Calculated properties

[r²SCAN] IrRh5Al8 (space group P2/m, monoclinic): mean bond length at the Ir site for 11-fold coordination = 2.694 angstrom, mean bond length at the Rh site for 11-fold coordination = 2.663 angstrom